Simulation summary

monoclinic MgGeO3 (110) on a monoclinic In2Ge2O7 (010) substrate
functional: r2SCAN+rVV10
ideal work of separation (W_sep): 1.14 J m-2
shortest distance across the interface: 2.06 angstrom
interfacial dipole: -0.422 eV

tetragonal TiAl (110) on an orthorhombic AgCuS (010) substrate
functional: r2SCAN+rVV10
remark: this method failed a lab check: work of separation
ideal work of separation (W_sep): 2.33 J m-2

tetragonal LaOBr (001) on a cubic Si (110) substrate, lattice match 2
functional: r2SCAN+rVV10
ideal work of separation (W_sep): 0.204 J m-2
shortest distance across the interface: 3.36 angstrom
interfacial dipole: -0.336 eV

tetragonal AlGaAs2 (001) [zincblende (100)] on a cubic YN (100) substrate
functional: r2SCAN+rVV10
ideal work of separation (W_sep): 1.19 J m-2
shortest distance across the interface: 1.97 angstrom
interfacial dipole: 1.95 eV

Pnma BeAl2O4(010) on Fd-3m Ge(100)
functional: r2SCAN+rVV10
ideal work of separation (W_sep): 0.773 J m-2
shortest distance across the interface: 1.90 angstrom
interfacial dipole: -0.428 eV

cubic KCl (110) on a tetragonal ZrO2 (100) substrate
functional: r2SCAN+rVV10
ideal work of separation (W_sep): 0.813 J m-2
shortest distance across the interface: 2.54 angstrom
interfacial dipole: -0.752 eV

monoclinic BiO2 (111) on a rhombohedral MgAl2Se4 (0001) substrate
functional: r2SCAN+rVV10
ideal work of separation (W_sep): 0.593 J m-2
shortest distance across the interface: 1.79 angstrom
interfacial dipole: 1.41 eV

cubic K2SnCl6 (110) on an orthorhombic Ca2SiO4 (100) substrate
functional: r2SCAN+rVV10
ideal work of separation (W_sep): 0.567 J m-2
shortest distance across the interface: 2.79 angstrom
interfacial dipole: 1.62 eV

tetragonal Ta2Se (001) on a fcc Al (111) substrate
functional: r2SCAN+rVV10
ideal work of separation (W_sep): 0.591 J m-2
shortest distance across the interface: 2.88 angstrom
work function difference (Ta2Se minus Al): -0.359 eV

R-3m RbLaO2(0001) on F-43m BAs(110)
functional: r2SCAN+rVV10
ideal work of separation (W_sep): 0.339 J m-2
shortest distance across the interface: 3.51 angstrom
interfacial dipole: -3.08 eV

D0a TaNi3 (001) on a tetragonal Zr2Si (101) substrate
functional: r2SCAN+rVV10
ideal work of separation (W_sep): 4.14 J m-2
shortest distance across the interface: 2.20 angstrom
work function difference (TaNi3 minus Zr2Si): 1.60 eV

InSe (0001) (P-6m2) on a rhombohedral KTbS2 (0001) substrate
functional: r2SCAN+rVV10
ideal work of separation (W_sep): 0.241 J m-2
shortest distance across the interface: 3.49 angstrom
interfacial dipole: 2.14 eV

cubic Mg2Sn (111) on a cubic InP (111)B substrate, lattice match 2
functional: r2SCAN+rVV10
ideal work of separation (W_sep): 1.18 J m-2
shortest distance across the interface: 2.53 angstrom
interfacial dipole: -1.15 eV

C2/m NbSb2(001) on Im-3m W(110)
functional: r2SCAN+rVV10
ideal work of separation (W_sep): 4.31 J m-2
shortest distance across the interface: 2.61 angstrom
work function difference (NbSb2 minus W): -1.25 eV

tetragonal InGaP2 (001) [zincblende (100)] on a cubic ZnS (110) substrate
functional: r2SCAN+rVV10
ideal work of separation (W_sep): 0.565 J m-2
shortest distance across the interface: 2.26 angstrom
interfacial dipole: -0.628 eV

tetragonal TiSb2 (101) on an orthorhombic TiSi (001) substrate
functional: r2SCAN+rVV10
ideal work of separation (W_sep): 1.84 J m-2
shortest distance across the interface: 2.54 angstrom
work function difference (TiSb2 minus TiSi): 0.365 eV

Cu (001)/TaN-terminated tungsten carbide-structured TaN (10−11) interface
functional: r2SCAN+rVV10
separation work: 2.79 J m-2
work of adhesion (capped at twice the metal surface energy): 2.79 J m-2
Young's contact angle: 67.6 deg
metal–substrate distance: 2.00 angstrom

CaFe2O4-type SrIn2O4 (001) on a tetragonal SnO2 (100) substrate
functional: r2SCAN+rVV10
ideal work of separation (W_sep): 1.72 J m-2
shortest distance across the interface: 2.03 angstrom
interfacial dipole: -1.14 eV

fcc Ag (111) on a CsCl-type TlCl (110) substrate
functional: r2SCAN+rVV10
remark: this method failed a lab check: work of separation
ideal work of separation (W_sep): 0.733 J m-2

tetragonal PbTiO3 (210) on an orthorhombic LaScO3 (111) substrate
functional: r2SCAN+rVV10
ideal work of separation (W_sep): 2.55 J m-2
shortest distance across the interface: 1.85 angstrom
interfacial dipole: 1.21 eV

monoclinic Ba2ZnO3 (001) on a monoclinic Ga2O3 (100) substrate
functional: r2SCAN+rVV10
ideal work of separation (W_sep): 1.14 J m-2
shortest distance across the interface: 1.88 angstrom
interfacial dipole: -1.95 eV

orthorhombic Rh2O3 (010) on a rhombohedral LaAlO3 (10-14) substrate, lattice match 2
functional: r2SCAN+rVV10
ideal work of separation (W_sep): 3.26 J m-2
shortest distance across the interface: 1.94 angstrom
interfacial dipole: 1.36 eV

P63/mmc Ti3Al(0001) on R-3m Ba3P2O8(0001)
functional: r2SCAN+rVV10
remark: this method failed a lab check: work of separation
ideal work of separation (W_sep): 0.921 J m-2

fcc Pt (110) on a L-Mg2NF (101) substrate, lattice match 3
functional: r2SCAN+rVV10
remark: this method failed a lab check: work of separation
ideal work of separation (W_sep): 1.70 J m-2